First-principles data

Within r2SCAN+rVV10 shifted to the HSE06 gap, SrPb2CdCl8 (P2/m) is found to have an energy at which direct absorption first reaches 1 per micrometre of 4.44 eV, a calculated absorption onset energy minus bandgap of 0.21 eV, an energy at which direct absorption first reaches 10 per micrometre of 4.88 eV, an α_dir(589 nm) of 0.00 per μm and an ideal solar conversion efficiency of a 0.5 micron thick PV cell without phonon-assisted absorption of 0.0 %.
ScTaIr2Sb2 (Pmn21) was studied in r²SCAN, where its elastic constant C11 equals 269 GPa, its elastic constant C12 equals 104 GPa, its elastic constant C13 equals 119 GPa, its elastic constant C22 equals 259 GPa, its elastic constant C23 equals 116 GPa and its elastic constant C33 equals 255 GPa.